Simulation summary

At the ωB97M-V/C-PCM//B3LYP-D4 level, the aqueous oxidation of the Si-Si bond of SiH(OSiH3)2-SiH3 (a cluster model of silicon's native oxide) by HO2⁻ (1 M etchant, +3 explicit H2O, multi-step oxidation) (remark: this method missed its lab check; the change with temperature is unreliable) shows a log₁₀(k_TST/s⁻¹) per bond (80 °C, [etchant] = 1 M) of 7.3.

At the r2SCAN+rVV10 level, the ligand transfer Cl* + Htfac → tfac* + HCl (tfac = trifluoroacetylacetonate), which hands tfac to a top Cu atom (originally bonded to 3 Cl) on CuCl(110) (1.60 nm² cell) (remark: not checked against measurements; includes a rearrangement after desorption; the whole slab distorted, so it may not be the real surface) shows a product desorption energy of -0.60 eV.

According to LAK on r2SCAN geometries, an O atom (bonded to 3 In and 1 Zn; 3.02 Å from the defect) at an O vacancy with one H 3.3 Å away (charge -1; as H on metal; the missing O was bonded to 2 Ga and 1 Zn; the metals nearest to the vacant site are Ga at 1.6 Å, In at 2.0 Å, Ga at 2.2 Å, Zn at 3.3 Å and In at 3.7 Å) in a-In–Ga–Zn–O with cation ratio In:Ga:Zn = 10:1:1 (remark: such values missed their lab check; a learned potential made the glass; it may ionize in a larger cell; metals trap two of the electrons, and in HSE06 such forms are almost never as stable as charge +1; includes a lasting rearrangement of the glass) has a ¹⁷O QCC (C_Q) of -1.48 MHz.

At the LC-ωPBE-D3(BJ)/SMD//B3LYP-D4 with no outer waters and a literature proton hydration energy level, the aqueous deprotonation with ligand loss [Cr(C4H4O6)(H2O)4]⁺ → [Cr(C4H3O6)(H2O)3] + H2O + H⁺ (ligand, in any protonation state: L-tartrate) (remark: the same calculation in ωB97M-V/SMD missed its lab check; the method's mean absolute error on like measurements is 4.1 log units) shows a pKa (25 °C) of -1.8.

At the DFT-r2SCAN level, the gallium–fluorine complex (Ga_{Zr}–F_{O}) in monoclinic ZrO2 (defect charge 0, O site with CN = 3, host d(O–Zr) = 2.05–2.16 Å) shows a Bader charge on a single O atom at 4.9 Å from the defect centre of -1.36 e, a Bader charge on a single O atom at 5.0 Å from the defect centre of -1.36 e, a Bader charge on a single O atom at 5.2 Å from the defect centre of -1.35 e and a Bader charge on a single O atom at 5.3 Å from the defect centre of -1.31 e.

According to DFT-HSE06, the F_O substitution in the TaN(001)/amorphous SiO2/TaN(001) sandwich containing 4.0 extra O per nm² (N = 8.0×10¹³ cm⁻², a-SiO2 site coordinated to 2 Si, 9.2 Å from the electrode's outermost plane at interface 1) (remark: one site in one model) has a charge state q(EF = EF,electrode) of 1 e, a number of electrons the electrode gains from the defect, from Bader analysis of 0.43, a shortest bond length of the F atom, to Si of 1.710 angstrom and a net Bader charge of the F atom of -0.90 e.

At the r2SCAN+rVV10 level, the reaction Al(PMe3)2* + 3 F* → Al vacancy + AlF3(PMe3)2(g) at a top Al atom (originally bonded to 5 F) on α-AlF3 (11-20) (in-plane supercell area: 1.39 nm2) (remark: not checked against measurements; a state may be metastable) shows a ΔE_des of the etch product of 3.96 eV.

According to TASK, S on O's site near the interface of amorphous HfO2 on monolayer MoS2 (0.9 Å into the amorphous HfO2 from interface 2, at a site bonded to 3 Hf) (remark: one site in one model; a metastable level in HSE06; includes a wider rearrangement of the stack; the same calculation in HSE06 missed its lab check) has a defect level (+1/0) above the valence band edge of monolayer MoS2 of 0.80 eV.

According to DFT-HSE06, a platinum atom occupying an aluminum lattice site (Pt_{Al}) in YAl3N4 (space group Cm) (atomically ordered alloy, substitution at the 2a Wyckoff site, 4 neighbouring N atoms, average site–N distance 1.95 Å, atoms exchanged with the pure elements) (remark: a hybrid suits this metal reservoir poorly; not checked against measurements) has a defect formation energy at mid-gap of 5.93 eV, a most stable charge state with the Fermi level at midgap of -1 e, a charge-state +3 formation energy (EF at the VB maximum) of 3.42 eV, a charge-state +2 formation energy (EF at the VB maximum) of 3.91 eV, a charge-state +1 formation energy (EF at the VB maximum) of 4.91 eV and a charge-state 0 formation energy (EF at the VB maximum) of 5.97 eV.

At the ωB97X-D3(BJ) level, the gas-phase conversion of TaBr4F to TaBr3F2 via protonolysis by HF with release of HBr shows a d(Ta–F) of the new bond in the first product of 1.87 angstrom, a Mayer bond index for the Ta-F bond formed in the first product of 1.07, a Hirshfeld charge of Ta in the first product of 0.65 e, a length of the new hydrogen–bromine bond in the second reaction product of 1.42 angstrom and a H–Br Mayer bond order in the second product (new bond) of 0.99.

At the DFT-HSE06 level, an N vacancy complexed with Cl near the interface of coherently strained Al0.25Ga0.75N on GaN(0001) (in the GaN, 1.6 Å away from interface 1 with Al0.25Ga0.75N, gallium face (0001)) (remark: one site in one model) shows a total spin magnetization in charge state +2 of 0.00 μ_B, a length of the shortest bond formed by the Cl atom, with Ga, charge state +2 of 2.365 angstrom and an IAO charge of the Cl atom, charge state +2 of 0.05 e.

According to RPBE//rev-vdW-DF2, Ir(acac)3* ⟶ Ir(CH3C(O)CC(CH3)O)(acac)2* + H* over Ir(211) at a precoverage of 5.5 CO nm⁻² (1.82 nm² cell, acac: acetylacetonate) (remark: any barrier to entering the layer is left out) has an ETS − E(gas-phase reactant) of 3.15 eV.